Simulation summary

Formula  Space group  System  observed  Method  Remark  Theoretical electronic band gap [eV]
francium magnesium fluoride Fr$_{2}$MgF$_{4}$  No. 139  (100)-oriented surface, d$_{slab}$ = 10.5 Å  -  HSE06  -  5.69
rhombohedral BiAlO$_{3}$  -  -  -  HSE06  -  4.22
niobium nitride NbN  No. 109  (110)-oriented surface, d$_{slab}$ = 6.1 Å  bulk NbN (δ, cubic, Fm-3m): band gap 0 eV (a metal, no gap)  PBEsol  doubtful: the gap is so narrow that the bands may be crossed or inverted  0.12
intermetallic TaAu  -  (101)-oriented slab, ~12 Å thick ({111} of the parent cubic lattice), outermost Ta replaced by Nb  -  LDA  -  0.00
intermetallic MnCo$_{3}$Fe$_{6}$Ni$_{6}$  No. 107  -  -  HSE03  -  0.00
intermetallic Ba$_{3}$Au  -  (11$\bar{2}$0)-oriented slab, with a thickness of about 14 Å  -  HSE06  -  0.00
sodium yttrium thallium chloride NaYTl$_{2}$Cl$_{6}$  No. 148  (11$\bar{2}$0)-oriented surface, d$_{slab}$ = 7.5 Å  -  HISS  -  5.45
intermetallic TiIn$_{3}$ (100) surface  No. 139  d$_{slab}$ = 8.3 Å  -  HISS  -  0.00